First-principles data

* La-substituted polar orthorhombic HfO₂ with La on 6.25% of cation sites and 1.56% of the O sites vacant to compensate it, biaxially strained (-2%) (001) film, single Hf₃₀La₂O₆₃ SQS, coherent polarization reversal through the tetragonal structure: DFT-PBEsol (remark: the same calculation in r2SCAN+rVV10 missed its lab check; the tetragonal structure is distorted; real films switch at far lower fields) intrinsic E_c from the steepest slope of the path (forward) 20.8 MV/cm, intrinsic E_c from the steepest slope of the path (backward) 9.3 MV/cm
* t-phase (P42/nmc) HfO₂ containing 12.5 at.% La on a cation basis and compensating V_O on 3.12% of the O sites, with La successively filling adjacent cation planes parallel to (001) of the polar phase, fully relaxed Hf₂₈La₄O₆₂ supercell: r²SCAN+rVV10 (remark: the tetragonal cell is distorted, and is tetragonal only on average; the atoms moved further after the cell was relaxed, which leaves some stress) density ρ 9.915 g/cm^3
* IrCl(CO)3 adsorbed on Si-terminated IrSi(011) (axes b < a < c) precovered with 3.8 N(CH3)2 per nm², surface cell area 1.57 nm²: RPBE//rev-vdW-DF2 (remark: the same calculation in rev-vdW-DF2 missed its lab check on clean surfaces; it may split as it lands) adsorption energy, with more negative values meaning stronger binding 0.44 eV
* interstitial H atom near the interface of a HfSiO₄ layer on Si(001), 0.1 Å into the amorphous HfSiO4 from interface 2, the lower (001) face of Si against HfSiO4, bonded to 2 Si at charge +1, bonded to 1 Si at charge -1: DFT (r2SCAN) (remark: one site in one model; a metastable level in HSE06; the same calculation in HSE06 missed its lab check) +1/0 CTL with respect to the VBM of Si 0.49 eV, 0/-1 CTL with respect to the VBM of Si 0.45 eV
* beta-Si₃N₄ (space group P6₃/m, No. 176), Ag_Si, charge 0, spin 3/2, about Cs symmetry, nucleus: N with 2 Si at 1.67 to 1.68 Å and 1 Ag at 2.01 Å, 3.35 Å from the atom with the most spin, mean of 2 alike: DD-PBE0 on HSE06 geometries ¹⁴N isotropic hyperfine coupling constant 7.30 MHz, dipolar hyperfine coupling T of ¹⁴N (A∥ = A_iso + 2T) 3.55 MHz, ¹⁴N quadrupole coupling constant e²qQ/h -2.22 MHz, ∫(ρ↑ − ρ↓) dV over the atom's Voronoi cell 0.300 electrons
* zinc-blende SiGe (space group F-43m), Y on Si's site, an ordered alloy, charge 0, spin 1/2, about Cs symmetry, nucleus: Ge with 4 Si at 2.39 to 2.42 Å, 3.19 Å from the atom with the most spin, mean of 2 alike: r²SCAN on HSE06 geometries (remark: sensitive to the k-mesh; rough, as it's sensitive to the k-mesh; the isotropic part lacks core polarization) isotropic hyperfine coupling A_iso of the ⁷³Ge nucleus -9.01 MHz, ⁷³Ge dipolar hyperfine constant T (A∥ = a_iso + 2T) -0.90 MHz
* SiC (space group P6₃mc, No. 186), Ge_Si at a 90° Si-core Shockley partial on the (0001) basal plane, 4H polytype, Burgers vector 1/3⟨1-100⟩, line along ⟨11-20⟩, glide plane (0001), core structure: glide set, with the single-period reconstruction, one defect per 12.3 Å of line: dielectric-dependent r²SCAN hybrid on r²SCAN geometries (remark: the same calculation in r2SCAN missed its lab check in Si) defect–dislocation binding energy for q = 0, positive for attraction 0.32 eV
* an extra Co atom in amorphous Hf2Si2O5N2, mean over cells' lowest sites: HSE06 on r²SCAN geometries (remark: not checked against measurements; a learned potential made the glass; charge or spin leaves the guest in some cells) trap level E_t − E_v (3+/2+) 0.27 eV
* interstitial O at the coincidence interface of tetragonal MoSi2(110) with β-Si3N4(0001), one solute atom per 0.53 nm², matched at 3:1 surface cells, rotated by 29.9°, Si3N4 strained by 3.1% and 2.8%: DFT-PBEsol (remark: the same calculation in r2SCAN missed its lab check; an idealized interface, with no sites tried inside the Si3N4; the fracture surfaces are metastable; holds only for this coverage, as the guest rebuilds the face; includes a transfer of charge that parted faces wouldn't have) change in ideal work of separation per segregant atom, Rice-Wang thermodynamic model, segregant on the Si₃N₄ fracture surface (negative if embrittling) 1.24 eV
* in-plane diffusion of W in the Σ3 (112)/[11̄0] symmetric tilt GB of BCC Mo: DFT-PBEsol (remark: the same calculation in r2SCAN missed its lab check) Q = E_f + E_m along [11̄0] (E_f = 0 if no defect must form) 4.15 eV, Q = E_f + E_m along [111̄] (E_f = 0 if no defect must form) 3.92 eV, activation energy in the easiest direction minus the bulk value -0.55 eV, Q_gb,min − Q_bulk + E_seg -0.55 eV
* LaAlO₃ in non-crystalline form, reaction Al-O + H2 → Al-H + H-O of one molecule with one Al-O bond, at a 1.78 Å scissile bond chosen as representative, where the attacked aluminum has 4 O ligands and the leaving oxygen binds 2 Al and 1 La at 114° and 122° to the bond: r²SCAN+rVV10 (remark: a learned potential made the glass; other bonds change too) zero-point vibrational energy (ZPVE) correction to the saddle-point energy relative to the free molecule and the gas-free glass 0.16 eV, ZPE-corrected minus uncorrected reaction energy (both measured from the free gas and the empty glass) 0.23 eV
* amorphous Si₅₂N₅₆H₁₆ (a model of Si-rich SiN:H at 13 at.% H concentration), reaction Si-Si + H2 → Si-H + H-Si of one molecule with one Si-Si bond, at one 2.37 Å bond picked for a low product, with the attacked Si bonded to 3 N and 1 Si, and the leaving Si to 3 N and 1 Si at angles of 98°, 98° and 117° to the bond, in the product: r²SCAN+rVV10 (remark: the glass is a bond-switching model) Si···Si separation between the attacked centre and the departing atom 3.49 Å, Si(attacked)–H(attacking, from the molecule) distance 1.46 Å, H(attacking)–H(transferred) distance 3.52 Å, interatomic distance between the departing Si and the migrating H 1.47 Å
* CH₃N on (010)-oriented ScSi with a mixed Sc/Si terminating layer (crystal axes chosen so that c < a < b): rev-vdW-DF2 nearest surface Sc distance from adsorbate C 2.67 Å, nearest surface Sc distance from adsorbate H 2.28 Å, nearest surface Si distance from adsorbate N 1.91 Å, nearest surface Sc distance from adsorbate N 2.13 Å, maximum C–H bond distance in the adsorbate 1.14 Å, intramolecular C–N bond length of the adsorbed species 1.44 Å
* intermediate 1 in the cleavage of the Si-Si bond of SiH₂(SiH₃)-SiH₃, a cluster model of silicon, by OH⁻ in water, no further explicit waters, etchant at 1 mol/L, associative path; at this point: adduct: B3LYP-D4/C-PCM length of the Si–Si bond to the leaving group 2.650 Å, d(Si–O) of the new bond 1.781 Å, new bond–leaving group bond angle 174 deg
* 3-atom Cu nucleus on H-terminated Si(111) (1 H per top Si), most stable cluster geometry obtained, surface reaction not included: rev-vdW-DF2 (remark: the same calculation in r2SCAN+rVV10 missed its lab check; an atom lies within the surface; includes the cost of raising sunken adatoms to the surface; includes a change of depth between the clusters; rests on an intact structure that is metastable against reacting with the surface) ΔE for detaching one adatom to infinite separation on the surface 0.63 eV
* shorted thin-film capacitor of wurtzite-structured AlN(0001) with Ni-terminated NiSi₂(001) as top and bottom electrodes, 8 cation planes thick, fluorite-type NiSi2 strained to fit the film, abrupt single-domain model, polarized from bottom to top, with one N vacancy in the outermost layer at the bottom interface, one per 75 Å², neutral cell, planes counted from the interface that the polarization points away from: r²SCAN+rVV10 (remark: not checked against measurements; an electrode reconstructed) electronic density of states D(E_F) in cation layer 1 0.0060 per eV per cation, electronic density of states D(E_F) in cation layer 2 0.00044 per eV per cation, electronic density of states D(E_F) in cation layer 3 4.4e-05 per eV per cation, electronic density of states D(E_F) in cation layer 4 8.1e-06 per eV per cation, electronic density of states D(E_F) in cation layer 5 3.7e-05 per eV per cation, electronic density of states D(E_F) in cation layer 6 0.00036 per eV per cation